Q: What does r2SCAN+rVV10 give for cubic Au(111) grown on orthorhombic Ni2Si(001)?
A: The work of interfacial separation is 2.72 J m⁻², the shortest nearest-neighbor distance across the interface is 2.49 Å and the work function difference (Au minus Ni2Si) is 0.76 eV.

Task: estimate the r2SCAN+rVV10 result for monoclinic NbAs2(001) grown on cubic Ag3PO4(110) (remark: this method failed a lab check: work of separation).
Answer: work of interfacial separation 2.68 J m⁻²

Task: estimate the r2SCAN+rVV10 result for rhombohedral Th3N4(01-15) grown on orthorhombic FeP2(001).
Answer: work of interfacial separation 1.96 J m⁻², shortest nearest-neighbor distance across the interface 1.66 Å and interface dipole potential -1.74 eV

Q: What does r²SCAN give for the crystalline AuTi/a-Al2O3 interface (remark: a learned potential made the glass)?
A: The work function of the separated electrode is 3.838 eV and the unrelaxed work of adhesion is 2.903 J m⁻².